Computed values

monoclinic CuZnRh2Ti2 (space group C2/m, #12) by BLYP → density of states within about 0.4 eV of the Fermi level 0.657 states/eV per atom
CaPdO3 (space group Cmcm), neutral Pd-on-Ca antisite, 30-atom cell, from the pure elements by optB86b-vdW (remark: doubtful: it includes the strain energy of another functional's geometry) → formation energy 7.13 eV
tetragonal AgAuZr2 (space group I4/mmm, #139) by PBEsol → formation energy -0.32 eV per atom
SrCoZnP (space group P4/nmm) by HSEsol → density of states within about 0.2 eV of the Fermi level 0.371 states/eV per atom, spin polarisation near the Fermi level 21.34 %, largest spin moment on one atom 0.649 μB
hexagonal In3Rh2Hf3 (space group P-62m, #189) by AM05 → density of states within about 0.4 eV of the Fermi level 0.494 states/eV per atom
monoclinic Sb6Se6TeS2 (space group Cm, #8) by evGW@r2SCAN → calculated band gap 0.64 eV
Sc3GaN4 (space group C2/m), neutral N vacancy (next to 2 Ga and 4 Sc), 32-atom cell, from the pure elements by HSE06 (remark: doubtful: it includes the strain energy of another functional's geometry) → formation energy 3.29 eV
orthorhombic Nb3TaO8(001) slab (space group Immm, #71), 7.0 Å film by optPBE-vdW (remark: doubtful: it includes the strain energy of another functional's geometry) → surface energy 1.11 J/m²
Ba2AlNbO6 (space group P4/mmm), neutral Nb vacancy, 40-atom cell by r2SCAN-L → net spin moment of the cell 5 μB, largest spin moment on one atom 0.534 μB
rhombohedral CdCN2(10-10) slab (space group R-3m, #166), 6.1 Å film by r²SCAN → calculated smallest direct gap 0.827 eV
tetragonal NiRh2Ta (space group I4/mmm, #139), neutral Ta vacancy defect, 32-atom cell, from the pure elements by r²SCAN → formation energy 4.06 eV
monoclinic Ag3PdSc3O8 (space group C2/m, #12), neutral Sc vacancy defect (site 2 of 2), 30-atom cell by TPSSh (remark: doubtful: the moment doesn't fit the electron count, so bands are partly filled on this k-mesh) → calculated widest gap near the Fermi level 0.286 eV, calculated gap between filled and empty levels 0.000 eV, net spin moment of the cell 2 μB, largest spin moment on one atom 0.633 μB
monoclinic Cu2K3CsP2 (space group Pm, #6), neutral Cs vacancy defect, 32-atom cell by DD-r2SCANH → calculated widest gap near the Fermi level 1.461 eV, calculated gap between filled and empty levels 0.248 eV, net spin moment of the cell 1 μB, largest spin moment on one atom 0.159 μB
cubic IrBa2O6(110) slab (space group Fm-3m, #225), 8.6 Å film by PBEsol → work function 5.33 eV
orthorhombic Pt2La7Te2 (space group Imm2, #44) by PBEsol → density of states within about 0.4 eV of the Fermi level 1.106 states/eV per atom
trigonal Al4Ga3InSe8 (space group P3m1, #156), neutral Ga antisite on the Se site (site 5 of 8), 48-atom cell by rVV10 (remark: doubtful: the moment doesn't fit the electron count, so bands are partly filled on this k-mesh) → net spin moment of the cell 0.750 μB, largest spin moment on one atom 0.106 μB
orthorhombic Al3Co5Fe4 (space group Imm2, #44) by HSE06 → calculated band gap 0.00 eV
cubic Ru2MnW (space group Fm-3m, #225), Hf incorporated on the W sublattice, 1 in 8 by PBEsol → lattice constant a 6.084 Å, mean distance from the doped site to its 8 nearest neighbours 2.687 Å, change in volume per atom 0.758 %
Tl2BiAsTe4 (space group P2/m), Ge substituting for As, 1 in 4 by N12 → substitution energy 0.01 eV
D019 InTi3 (space group P63/mmc, #194), Cu incorporated on the In sublattice, 25% Cu by r²SCAN → lattice constant a 5.822 Å, lattice constant c 4.752 Å, mean distance from the doped site to its 12 nearest neighbours 2.886 Å, change in volume per atom -3.000 %
TaCrGaC (space group P-6m2), W substituting for Ta, 1 in 8 by SevenNet-0 (machine-learned potential) → substitution energy 0.59 eV
tetragonal HgCd2S2Te (space group I-4m2, #119), In incorporated on the Cd sublattice, 1 in 10 by r2SCAN-L → calculated widest gap near the Fermi level 0.333 eV, calculated gap between filled and empty levels 0.000 eV
monoclinic Zn7MgO8 (space group C2/m, #12), Al incorporated on the Zn sublattice (site 1 of 4), 1 in 21 by HSE06 (remark: doubtful: it includes the strain energy of another functional's geometry) → substitution energy -2.08 eV
orthorhombic Sc2SrO4 (space group Cmcm, #63), neutral O vacancy defect (next to 4 Sc), 42-atom cell by GW (G0W0 from PBEsol) → calculated widest gap near the Fermi level 2.320 eV, calculated gap between filled and empty levels 1.592 eV
MgMoN2 (space group P63/mmc), Er substituting for Mo, 1 in 8 by mBEEF (remark: doubtful: it includes the strain energy of another functional's geometry) → substitution energy 2.96 eV
tetragonal Cu4YLaO8 (space group I-4, #82) by PBEsol → net magnetic moment 0.12 μB per atom
monoclinic Ta2ZrHfSe8 (space group Cm, #8), vanadium incorporated on the Ta sublattice (site 2 of 2), 1 in 4 by r2SCAN+rVV10 → lattice constant a 25.51 Å, lattice constant b 3.636 Å, lattice constant c 6.311 Å, mean distance from the doped site to its 6 nearest neighbours 2.586 Å, change in volume per atom 0.515 %
orthorhombic Al3Ga2As3Sb2(100) slab (space group Imm2, #44), 8.3 Å film by PBEsol → ionization potential 4.78 eV
triclinic MnCl2Br2 (space group P-1, #2) by LDA → largest spin moment on one atom 3.103 μB
rhombohedral ZnV2N(11-20) slab (space group R-3m, #166), 4.3 Å film by HSE06 → work function 3.78 eV
orthorhombic GaInPSb (space group Pmm2, #25), neutral In antisite on the Sb site (next to 4 In), 32-atom cell by PBEsol → calculated gap between filled and empty levels 0.000 eV
tetragonal Mo4Ta5Hf(101) slab (space group P4/mmm, #123), 6.3 Å film by r2SCAN+SOC (remark: doubtful: it includes the strain energy of another functional's geometry) → surface energy 3.08 J/m²